First-principles data

According to MACE-MPA-0 (machine-learned potential), kagome iron germanide (+3% biaxial strain in the (10-10) plane) has a lowest zone-center optical phonon frequency (negative if imaginary) of 93.28 cm^-1.
According to MACE-MPA-0 (machine-learned potential), SrIn2O4 (strontium indate) (Pnma) has a lowest zone-center optical phonon frequency (negative if imaginary) of 64.10 cm^-1.
At the DFT-PBEsol level, ordered Mg0.75Hg0.25O (P4/nmm) shows a lowest zone-center optical phonon frequency (negative if imaginary) of -106.8 cm^-1.
At the MACE-MPA-0 (machine-learned potential) level, ordered InGaS2.5Se0.5 (C2) (-4.5% uniaxial strain along [100]) shows a lowest zone-center optical phonon frequency (negative if imaginary) of 38.89 cm^-1.